First-principles data

## Zr2PbSrO6 in Pmm2, no. 25
LDA results
remark: doubtful
conduction-band effective mass: 1.12 m_e

## Zn5PbS3Se3 in P3m1, no. 156
PBE results
conduction-band effective mass: 0.88 m_e

## MoZrO5 in I4mm, no. 107, 12 GPa
LDA results
remark: doubtful
conduction-band effective mass: 0.38 m_e

## Sr2ZrHfO6 in Pmm2
PBE results
conduction-band effective mass: 0.58 m_e

## CsAsI4 in Cmmm, no. 65
PBEsol results
remark: doubtful
conduction-band effective mass: 0.44 m_e

## Al3In2P3As2 in R3m, no. 160, ε_biax = +2.4% in the (0001) plane
RPBE results
conduction-band effective mass: 0.09 m_e

## GeSi7C8 in P3m1, no. 156
r2SCAN results
remark: doubtful: the result may have an error that comes from the set-up or the analysis
conduction-band effective mass: 0.36 m_e

## AlGa2Sb3 in I-4m2, no. 119
PBEsol results
conduction-band effective mass: 0.03 m_e

## Sc2Ge2Se5 in P-3m1, no. 164
LDA results
conduction-band effective mass: 0.23 m_e

## tetragonal lead(II) titanate
PBEsol results
remark: doubtful
conduction-band effective mass: 0.83 m_e

## Na2YAuCl6 in Fm-3m, at 4 GPa
optB88-vdW results
conduction-band effective mass: 0.42 m_e

## SnGeSi10 in Cm, no. 8, (100) biaxial strain, ε_∥ = -3%, ε_⊥ = 0
PBE results
remark: doubtful
conduction-band effective mass: 0.30 m_e

## NaAuBr2 in R-3m
PBEsol results
conduction-band effective mass: 0.24 m_e

## KLaTi2O6 in Pmm2
PBE results
conduction-band effective mass: 0.95 m_e

## GaInLu2O6 in P-3m1, no. 164
PBE results
conduction-band effective mass: 0.25 m_e

## Zn4CdMg3Te8 in Pm, no. 6
PBE results
conduction-band effective mass: 0.11 m_e